First-principles data

monoclinic ordered Mg₀.₅Cd₀.₅Se₂ in P2₁/c, temperature: 600, bands: hse06, carriers: holes, doping: 19
functional: strained cells' levels (r2SCAN, without spin-orbit coupling)
holes' deformation potential: 1.1 eV

tetragonal Cu₂MgGeTe₄ in I4̄2m, temperature: 900, bands: hse06, carriers: holes, doping: 19
functional: strained cells' levels (r2SCAN, without spin-orbit coupling)
holes' deformation potential: 1.4 eV

SnS in Ama2, temperature: 600, bands: hse06, carriers: holes, doping: 19
functional: strained cells' levels (r2SCAN, without spin-orbit coupling)
holes' deformation potential: 4.6 eV

tetragonal BeGeN₂ in I4̄2d, temperature: 300, bands: hse06, carriers: holes, doping: 19
functional: strained cells' levels (r2SCAN, without spin-orbit coupling)
holes' deformation potential: 2.0 eV

orthorhombic Y₃InTe₆ in Cmc2₁, temperature: 900, bands: hse06, carriers: holes, doping: 19
functional: strained cells' levels (r2SCAN, without spin-orbit coupling)
holes' deformation potential: 2.6 eV

rhombohedral NaBiTeSe in R3m, temperature: 300, bands: hse06, carriers: holes, doping: 19
functional: strained cells' levels (r2SCAN, without spin-orbit coupling)
holes' deformation potential: 1.7 eV

Cu2HfSe3 in C2/m, temperature: 900, bands: hse06, carriers: holes, doping: 19
functional: strained cells' levels (r2SCAN, without spin-orbit coupling)
holes' deformation potential: 1.8 eV

rhombohedral PbBi₂Te₄ in R3̄m, temperature: 600, bands: hse06, carriers: holes, doping: 19
functional: strained cells' levels (r2SCAN, without spin-orbit coupling)
holes' deformation potential: 4.5 eV

triclinic In₂GaAlSiTe₄ in P1, temperature: 600, bands: hse06, carriers: holes, doping: 19
functional: strained cells' levels (r2SCAN, without spin-orbit coupling)
holes' deformation potential: 1.9 eV

orthorhombic RaTaNbSe₄ in Pbcm, temperature: 600, bands: hse06, carriers: holes, doping: 19
functional: strained cells' levels (r2SCAN, without spin-orbit coupling)
holes' deformation potential: 2.3 eV

cubic Y₃Au₃Bi₄ in I4̄3d, temperature: 300, bands: hse06, carriers: holes, doping: 19
functional: strained cells' levels (r2SCAN, without spin-orbit coupling)
holes' deformation potential: 0.7 eV

half-Heusler LuNiBi, temperature: 300, bands: hse06, carriers: holes, doping: 19
functional: strained cells' levels (r2SCAN, without spin-orbit coupling)
holes' deformation potential: 2.3 eV

trigonal Tl₂CuCdScTe₄ in P3m1, temperature: 600, bands: hse06, carriers: holes, doping: 19
functional: strained cells' levels (r2SCAN, without spin-orbit coupling)
holes' deformation potential: 2.7 eV

tetragonal Bi₂NiO₄ in P4/ncc, temperature: 600, bands: hse06, carriers: holes, doping: 19
functional: strained cells' levels (r2SCAN, without spin-orbit coupling)
holes' deformation potential: 1.5 eV

hexagonal tungsten diselenide in P6₃/mmc, temperature: 600, bands: hse06, carriers: holes, doping: 19
functional: strained cells' levels (r2SCAN, without spin-orbit coupling)
holes' deformation potential: 4.0 eV

Bi2Nb3Te5 in I-43m, temperature: 600, bands: hse06, carriers: holes, doping: 19
functional: strained cells' levels (r2SCAN, without spin-orbit coupling)
holes' deformation potential: 1.5 eV

orthorhombic LiGa₆Si in Cmce, temperature: 900, bands: hse06, carriers: holes, doping: 19
functional: strained cells' levels (r2SCAN, without spin-orbit coupling)
holes' deformation potential: 2.1 eV

tetragonal Cd₂AuGaTe₄ in I4̄, temperature: 600, bands: hse06, carriers: holes, doping: 19
functional: strained cells' levels (r2SCAN, without spin-orbit coupling)
holes' deformation potential: 2.2 eV

tetragonal Cu₂WTe₄ in I4̄2m, temperature: 600, bands: hse06, carriers: holes, doping: 19
functional: strained cells' levels (r2SCAN, without spin-orbit coupling)
holes' deformation potential: 2.0 eV

SiC in R-3m, temperature: 900, bands: hse06, carriers: holes, doping: 19
functional: strained cells' levels (r2SCAN, without spin-orbit coupling)
holes' deformation potential: 4.0 eV

cubic AgCu₃O₂ in I4₁32, temperature: 600, bands: hse06, carriers: holes, doping: 19
functional: strained cells' levels (r2SCAN, without spin-orbit coupling)
holes' deformation potential: 3.4 eV

monoclinic CsIn₅Te₈ in P2, temperature: 600, bands: hse06, carriers: holes, doping: 19
functional: strained cells' levels (r2SCAN, without spin-orbit coupling)
holes' deformation potential: 1.7 eV

Mg3Sb2 in I-42d, temperature: 900, bands: hse06, carriers: holes, doping: 19
functional: strained cells' levels (r2SCAN, without spin-orbit coupling)
holes' deformation potential: 1.7 eV

rhombohedral ordered Cd₀.₅Zn₀.₅Se₀.₅S₀.₅ in R3m
functional: strained cells' levels (r2SCAN, without spin-orbit coupling)
holes' deformation potential: 2.6 eV